* orthorhombic In₂AlAs₃ in Imm2: mBJ calculated smallest direct gap 1.183 eV
* monoclinic NiPtTe₁₀ in C2/m, (001) in-plane biaxial strain of -1%: SevenNet-l3i5 (machine-learned potential) ΔE vs. the undeformed cell 0.806 meV atom⁻¹, mean in-plane stress σ∥ (positive = tensile) -0.438 GPa
* In4Ga2AlAs7 in C2, -1.6% biaxial strain in the (001) plane: DFT-HSE06 V/N 25 Å³/atom
* orthorhombic MnPd₁₁ in Immm: DFT-PBEsol (remark: not the ground state; without LO-TO splitting) highest-frequency Γ mode without LO–TO splitting 225 cm^-1